Calculated properties

| Crystal | Symmetry | System | Theory | Remark | Result |
|---|---|---|---|---|---|
| reaction Si3H8* → SiH3SiH2SiH2* + H* on Si-terminated MnP-type RhSi(011) (axes b < a < c) precovered with 4.4 PF3 per nm² | - | supercell area of 1.58 nm² | r2SCAN+rVV10//rev-vdW-DF2 | the same calculation in rev-vdW-DF2 missed its lab check on clean surfaces' barriers; the saddle has no imaginary mode on a rigid slab; any barrier to entering the layer is left out; the top lies below the separated reactants or products | saddle-point energy with respect to the gaseous reactant -0.50 eV |
| 4H-carborundum | - | P–P complex (P_C–P_Si), at the h site of C and the k site of Si, spin moment 0 μB in charge state +2 and 1 μB in charge state +1 | r²SCAN | one charge is never the lowest (negative U); the pair isn't bound at some charges; such barriers missed their lab check, and real ones can be far lower | classical hole capture barrier at charge +1 from the configuration coordinate diagram 0.54 eV |
| amorphous SiO2 with 4.1 F per nm² | - | etch step (*O)2SiF2 + NF3(g) → (*O)SiF3 + *ONF2 (NF3 breaking the Si-O back bond), at the Si that starts bonded to F at 1.56, F at 1.58, O at 1.60 and O at 1.61 Å, whose 1.61 Å bond breaks, 1.45 nm² cell | r2SCAN+rVV10 | one patch of a glass that a learned potential made; one site of one small amorphous model; the surface is metastable, as it has a lower form | Si-F distance at the transition state (a bond that the reaction forms) 1.70 Å; O-N distance at the transition state (a bond that the reaction forms) 2.44 Å; fluorine–nitrogen separation in the transition state for the bond that breaks 2.33 Å; silicon–oxygen separation in the transition state for the bond that breaks 1.71 Å; lower bound on the imaginary frequency of the transition state 231 1/cm |
| additional indium atom in the amorphous La2O3 matrix | - | charge state +1, averaged over cells | r²SCAN | not checked against measurements; a learned potential made the glass; a lower path may be missing; the glass settles at the lowest site, which raises the barrier | migration barrier over 10 Å from the lowest-energy site 3.43 eV |
| InGaZnO4 quenched into the amorphous state at 270 K ps⁻¹ | - | nearest metal to an H on metal at an O vacancy holding one H (charge -1; with two electrons trapped on metals) | HSE06 ΔSCF on r2SCAN geometries | not checked against measurements; a learned potential made the glass; without the cell's charged background, about 0.2 eV higher per unit of positive charge; most sites may ionize in a larger cell; some sites aren't minima in HSE06; some sites include a lasting rearrangement of the glass; most sites are probably less stable than at charge +1 | average Ga 2p chemical shift at 14 gallium sites from the mean gallium binding energy in the defect-free film -0.19 eV; lowest shift in Ga 2p core-electron binding energy (ΔCEBE) among 14 gallium sites, measured from the gallium mean in the defect-free film -0.81 eV; XPS binding-energy shift of Ga 2p from the gallium average in the defect-free film (highest value among 14 sites where the probed atom is Ga) 0.12 eV; Ga 2p core-level binding energy shift relative to the Ga average in the defect-free film, averaged over the 4 sites bonded to 4 O and 1 H -0.14 eV |
| P diffusion along the coherent interface of Rh(111) with Ru(0001) | - | matched at 1:1 surface cells, rotated by 0°, Ru strained by -0.6% and -0.6% | RPBE | the same calculation in r2SCAN missed its lab check; an idealized interface | Ea along [-101], with any defect formation energy included 1.78 eV; Ea along [1-21], with any defect formation energy included 1.78 eV; minimum activation energy over directions, referenced to bulk diffusion -0.12 eV; lowest grain-boundary diffusion activation energy relative to bulk, including the segregation energy -0.16 eV |
| hafnium zirconate | Pc | Hf-site Co (Co_Hf), polar orthorhombic phase, Hf and Zr in alternate (001) planes, charge -2, spin 3/2, about C1 symmetry, nucleus: O with 1 Hf at 2.09 Å, 2 Zr at 2.11 to 2.19 Å and 1 Co at 2.26 Å, 2.26 Å from the atom with the most spin | HSE06 | - | ¹⁷O isotropic hyperfine coupling constant -8.89 MHz; anisotropic part b of the ¹⁷O hyperfine interaction (A∥ = a_iso + 2b) -2.32 MHz; Voronoi spin population of the atom 0.028 electrons; site-projected net spin of s character (PAW sphere) 0.003 electrons; atomic p spin population ρp (PAW sphere) 0.023 electrons |
| In-Zn-O in the amorphous phase (In:Zn at. ratio 1:1) | - | O atom (bonded to 3 In; 3.55 Å from the defect) at an O vacancy (charge +2; the missing O was bonded to 4 In; nearest metals In at 2.2 Å, In at 2.3 Å, In at 2.4 Å, In at 2.8 Å and Zn at 3.2 Å) | r²SCAN | not checked against measurements; a learned potential made the glass; without the cell's charged background, about 0.2 eV higher per unit of positive charge; with the core hole its sign may differ | initial-state O 1s core-level binding energy shift relative to the O average in the defect-free film -0.50 eV; initial-state O 1s core-level binding energy shift relative to the same atom in the defect-free structure -0.32 eV |
| Zn2SnO4 | P4122 | Re on Zn's site, on the 4a site with 6 O neighbours at a mean 2.13 Å | DD-RSH-CAM | - | distance between Re and its nearest neighbor O in the +5 charge state 1.75 Å; Re off-site displacement, q = +5 0.11 Å; distance between Re and its nearest neighbor O in the +4 charge state 1.82 Å; Re off-site displacement, q = +4 0.02 Å; distance between Re and its nearest neighbor O in the +3 charge state 1.88 Å; Re off-site displacement, q = +3 0.05 Å |
| bare m-HfO2(-111) surface with HBr added (10.7 per nm²) | - | recoil ejection of H3O from the surface, H3O with no covalent bonds to the surface and its O 1.57 Å below the highest atom, kicked as a whole along the outward normal with 6.125 eV, 1.31 nm² cell, 0 K, single trajectory | r2SCAN molecular dynamics | - | magnetization integrated over the atomic spheres of the H3O at 6.71 fs 0.00 μ_B; magnetization integrated over the atomic spheres of the H3O at 13.71 fs 0.00 μ_B; magnetization integrated over the atomic spheres of the H3O at 20.67 fs 0.00 μ_B; magnetization integrated over the atomic spheres of the H3O at 27.59 fs 0.00 μ_B; magnetization integrated over the atomic spheres of the H3O at 34.38 fs 0.00 μ_B; magnetization integrated over the atomic spheres of the H3O at 42.41 fs 0.00 μ_B |
| H/Si(110) (1 ML, on-top sites) | - | ordered monolayer of the alkyne C14H26 (Si-H* + R-C≡CH → Si-CH=CHR*, R = dodecyl), grafting density 3.19 molecules/nm², 2 per simulation cell | BEEF-vdW on rev-vdW-DF2 geometries | this kind of calculation missed its lab check; such changes were mostly too negative | ΔΦ (vacuum level shift, no band bending) -0.75 eV |
| orthorhombic disilicon dinitride oxide | Cmc2_1 | Si-site Sc (Sc_Si), charge +1, spin 1, about C1 symmetry, nucleus: Si with 1 O at 1.61 Å and 3 N at 1.71 to 1.76 Å, 1.76 Å from the atom with the most spin | DD-PBE0 on HSE06 geometries | the isotropic part lacks core polarization | ²⁹Si isotropic hyperfine coupling constant 13.1 MHz; anisotropic part b of the silicon-29 hyperfine interaction (where A∥ = a + 2b) -0.17 MHz |
| wurtzite AlN | P63mc | S on N's site, charge 0, spin 1/2, about Cs symmetry, nucleus: S with 4 Al at 2.21 to 2.31 Å, part of the defect, 2.31 Å from the atom with the most spin | HSE06 | the isotropic part lacks core polarization | isotropic component of the sulfur-33 hyperfine interaction -0.59 MHz; uniaxial hyperfine constant (A∥ − a)/2 of sulfur-33 0.09 MHz |
| Al diffusion along the coincidence interface of Cu(001) with TiN(001) | - | matched at 13:9 surface cells, rotated by 33.7°, TiN strained by 1.5% and 1.5% | PBEsol | the same calculation in r2SCAN missed its lab check; an idealized interface | Ea along [110], with any defect formation energy included 1.37 eV; Ea along [-110], with any defect formation energy included 1.37 eV; minimum activation energy over directions, referenced to bulk diffusion -0.62 eV; lowest grain-boundary diffusion activation energy relative to bulk, including the segregation energy -0.83 eV |
| rhombohedral barium titanium oxide | R3m | Ba-site Pb (Pb_Ba) | r2SCAN with HSE06 band edges | a further charge may be stable | highest stable charge q 2 e; lowest value of q among the stable charge states 0.00 e |
| gallium monophosphide | - | O–H complex (O_P–H_i), charge 0, C3v symmetry, local vibrational mode: the 4th highest of 4, in a phonon gap | r²SCAN | its lab check passed, but had no case like this; the cell may be too small | vibrational frequency in the harmonic approximation 288 1/cm; harmonic vibrational frequency with ¹⁸O substituted for ¹⁶O at the defect O atom 274 1/cm |
| gaseous SF4Br | - | name: bromotetrafluorosulfur | G0W0@ωB97X-D3(BJ)//ωB97X-D3(BJ) | not checked against measurements; a species has a lower, rearranged form | IE of occupied level 7, numbered from the top with degenerate levels merged 16.7 eV; IE of occupied level 8, numbered from the top with degenerate levels merged 16.8 eV; IE of occupied level 9, numbered from the top with degenerate levels merged 17.1 eV; IE of occupied level 10, numbered from the top with degenerate levels merged 17.4 eV; IE of occupied level 11, numbered from the top with degenerate levels merged 18.2 eV; IE of occupied level 12, numbered from the top with degenerate levels merged 18.8 eV |
| reaction Co(iPr-amd)2(g) + 2/3 Si3H8(g) → CoSi2(s) + 4 CH3CCH(g) + 2 CH3CN(g) + 26/3 H2(g) + N2(g) | - | iPr-amd: N,N'-diisopropylacetamidinate | r2SCAN+rVV10//rev-vdW-DF2 | this method missed its lab check, putting depositions too far uphill | reaction energy (electronic) 12.57 eV; reaction Gibbs energy at 200 °C with all gaseous species at partial pressures of 1 bar 0.99 eV; reaction Gibbs energy at 300 °C with all gaseous species at partial pressures of 1 bar -1.00 eV; reaction Gibbs energy at 400 °C with all gaseous species at partial pressures of 1 bar -3.00 eV |
| (111) face of bare rhodium | - | ordered monolayer of the phosphonic acid C12H11O3P (R-PO(OH)2 → RPO3H* + ½ H2, R = biphenyl-4-yl), grafting density 3.22 molecules/nm², 1 per simulation cell | rev-vdW-DF2 | this kind of calculation missed its lab check | molecular layer thickness, taken as the vertical distance from the uncoated surface's top atom to the layer's top atom, H not counted 9.8 Å |
| GaSb (F-43m) with Ge on 6.25% of the Sb sites (1.1×10²¹ cm⁻³) | - | periodic array of neutral dopants, at the undoped r2SCAN+rVV10 lattice, no spin-orbit coupling | HSE06 on r2SCAN geometries | not checked against measurements | hole–dopant scattering potential (rms matrix element × cell volume) for states 0.73 Å⁻¹ apart and 0.32 eV from the band edge 39 eV Å³ |
| In-Zn-O in the amorphous phase (In:Zn at. ratio 2:1) | - | In atom (neighbours O at 2.02, 2.07, 2.10, 2.29 and 2.37 Å; nearest metal Zn at 2.78 Å; 2.72 Å from the defect) at an O vacancy with one H 3.6 Å away (charge 0; as H on metal; the missing O was bonded to 3 In; the metals nearest to the vacant site are In at 2.0 Å, In at 2.0 Å, In at 2.7 Å, In at 3.4 Å and In at 3.5 Å) | HSE06 on r2SCAN geometries | a learned potential made the glass; it may ionize in a larger cell; this form is never the stable one in HSE06 | spin-up minus spin-down s-electron count in the atomic PAW sphere -0.001 electrons; p-electron spin moment of the atom within its PAW sphere 0.002 electrons; spin-up minus spin-down d occupation in the atom's PAW sphere 0.004 electrons |
| trigonal divanadium nitride | P-31m | Be interstitial (Be_i) | PBEsol on r2SCAN geometries | not checked against measurements | solution energy of Be relative to bulk Be 2.61 eV |
| Ti-terminated TiN(111) surface, free of adsorbates | - | etch step SF6(g) → 6 F (each on 3 Ti) + S (on 3 Ti) (SF6 breaking its S-F bond), 0.93 nm² supercell | r2SCAN+rVV10 | not checked against measurements; no saddle was found; r2SCAN+rVV10's magnetism here may be an artefact | activation barrier from the start of the path 0.00 eV |
| m-zirconium oxide | - | Cl–vacancy complex (Cl_O–v_O), charge 0, spin 1/2, on the O site with 3 Zr at a mean 2.09 Å and the O site with 3 Zr at a mean 2.09 Å, about C1 symmetry, nucleus: Zr with 6 O at 2.03 to 2.32 Å, 4.01 Å from the atom with the most spin | PBEsol on HSE06 geometries | not checked against measurements; the sign means little, as η is near 1 | quadrupole interaction constant eQV_zz/h for zirconium-91 -40.4 MHz |